L21 TaCo2Al by PBEsol+DMFT → largest persistent d-electron local moment in the paramagnet 0.494 μB, largest instantaneous d-shell magnetic moment 1.456 μB
β-Ni2P2O7 (1 1 0) surface, 5.0 Å slab by DFT (PBEsol) (remark: not the ground state) → ionization energy 6.44 eV